| formula | space group | case | method | remark | result | measured |
|---|---|---|---|---|---|---|
| W2Au2C | R-3m, no. 166 | - | DFT-r2SCAN | - | G 87 GPa; modulus of elasticity 231 GPa | - |
| MgGeP2 | Pca21, no. 29 | - | DFT-r2SCAN | - | net spin moment 0.00 Bohr magnetons per atom | - |
| LaHfO3F(010) surface | Cc, no. 9 | against: GaN | HSE06, as a correction to r²SCAN | - | ionisation potential at the HSE06 level 7.79 eV; depth of the HSE06 conduction band minimum below the vacuum level 1.50 eV | - |
| Ag15Ta14O42(1-11) surface | P-1, no. 2 | - | DFT-r2SCAN | perhaps lowered by a distortion | surface energy per unit area 0.86 J m-2 | - |
| ZnInGeAs3 | Cm | - | DFT-HSE06 | - | calculated minimum direct energy gap 0.31 eV; bandgap calculated with spin–orbit coupling (SOC) 0.24 eV | - |
| NaNd2FeO6 | P21/c | - | r²SCAN+U | 4f moments left out | net spin moment 0.00 Bohr magnetons per atom | - |
| orthorhombic GdTiO3(100) surface | - | - | DFT-r2SCAN | - | r2SCAN molecular adsorption energy of NH3 -0.93 eV | - |
| Ba3AuI5(11-20) surface | P-6m2, no. 187 | - | r²SCAN+rVV10 | - | surface energy per unit area 0.38 J m-2 | - |
| Sr3B8O13F4 | Cm, no. 8 | - | DFT-HSE06 | - | calculated bandgap 8.89 eV | - |
| GeTa4S8 | P63/mmc, no. 194 | - | r²SCAN+rVV10 | - | weighted surface energy of the Wulff shape 0.49 J m-2; percentage of total facet area from the dominant form in the equilibrium morphology 64 %; flatness of the crystal's equilibrium form 3.95; elongation of the Wulff shape 1; sphericity of the Wulff shape 0.69; E_f of a 5 nm nanoparticle -1.017 eV per atom | - |
| LaAg3Al4O12 | Im-3, no. 204 | - | DFT-r2SCAN | - | enthalpy of formation -2.19 eV per atom | - |
| Li2Mg3Ge2Se8 | P21/m | - | DFT-r2SCAN | - | mean atomic volume 22.7 Å3/atom | - |
| Sr3CoNbO7 | Aea2 | - | HSE06 (on a learned potential's structures, which DFT didn't relax again where its forces were small, with any size correction from that potential's own relaxations, and in HSE06's lattice) | here with no correction for the supercell's size | activation energy for oxygen migration by the vacancy mechanism along the most favourable path, calculated with HSE06 0.65 eV | - |
| Hf2Os3Ga2 | I4/mmm, no. 139 | - | DFT-r2SCAN | - | mean atomic volume 15.8 Å3/atom | - |
| ordered Ge0.5Si0.5Se2 | P-42m, no. 111 | orbitals: Ge Se Si | r²SCAN+rVV10 | - | Si p contribution to the monolayer conduction band minimum 0.00 % | - |
| ordered HgSn0.5Ge0.5As2 | I-4, no. 82 | - | r²SCAN+rVV10 | - | G 28 GPa; modulus of elasticity 72 GPa | - |
| NbFeAl2 | Pbam, no. 55 | - | DFT-r2SCAN | - | crystal density 5.67 g/cm^3; E_coh per atom 4.85 eV per atom; density of states at the Fermi level 0.379 per eV per atom | - |
| Ba3Pt7Ag8 | P-62m, no. 189 | - | DFT-r2SCAN | - | enthalpy of formation -0.42 eV per atom | - |
| spinel MgIn2O4 | - | hydrogen in an interstitial position (H_i) | a hydrogen-like model (on r²SCAN's band mass) | a hydrogen-like estimate | donor CTL below the CB minimum 0.05 eV; deepest defect level measured from the nearest band edge 0.05 eV | - |
| Ce3SbN | P63/mmc | - | DFT-r2SCAN | - | mean atomic volume 24.1 Å3/atom | - |
| CaHf4O9 | P-1 | - | DFT-r2SCAN | - | net spin moment 0.00 Bohr magnetons per atom | - |
| SrAl2C2 | I4/mmm | (001) surface | DFT-r2SCAN | - | vacuum work function 1.77 eV | - |
| fcc Sr(110) surface | - | - | r²SCAN+rVV10 | - | vacuum work function 2.68 eV | Sr (fcc, Fm-3m): work function = 2.6 eV |
| NiZr2Te4 | P-3m1, no. 164 | nonmagnetic calculation | DFT-r2SCAN | - | mean atomic volume 29.8 Å3/atom | - |
| RbCuZnS2 | I-4m2, no. 119 | - | r²SCAN+rVV10 | - | G 23 GPa; modulus of elasticity 59 GPa | - |
| Al2GeTe | I-42d | - | r²SCAN+rVV10 | - | enthalpy of formation -0.25 eV per atom | - |
| KNdTeSe | R3m | - | DFT-HSE06 | 4f levels left out | calculated bandgap 2.02 eV | - |
| Li3VO4 | P-43m | - | r²SCAN+rVV10 | - | net spin moment 0.00 Bohr magnetons per atom | - |
| SrSc3S4 | R-3m, no. 166 | compare: mixture | BEEF-vdW against the same mixture relaxed again | - | BEEF-vdW energy relative to the mixture of competing phases 69 meV/atom | - |
| Sc5Ni3 | Pnma, no. 62 | - | DFT-r2SCAN | - | mean atomic volume 18.0 Å3/atom | - |
| Pt4AgSn5 | Cmcm, no. 63 | - | DFT-r2SCAN | - | G 41 GPa; modulus of elasticity 111 GPa | - |
| La2OCl4 | P21/m, no. 11 | - | r²SCAN+U ΔSCF, scaled to measurement | - | estimated lowest 4f→5d absorption energy of Ce³⁺ 3.39 eV | - |